| crystal | case | theory | remark | Bader atomic charge q(Rh) in the electronic ground state [e] | q_Bader(Rh) with the core hole (hole charge included) [e] | initial-state Rh 3d5/2 CLS range over like atoms (max − min) [eV] |
|---|---|---|---|---|---|---|
| adsorbate-free Rh(111) | surface Rh atom (bonded to 9 Rh, and to I of the adsorbate; level with the adsorbate-free surface's top heavy atom; one of 6 alike) beside reacted SiH2I2 (split into SiH (on Rh), H (on Rh) and 2 × I (on Rh)), adsorption density 1.01 nm⁻² | r2SCAN on r2SCAN+rVV10 geometries | other products may be lower | -0.03 | -0.14 | 0.08 |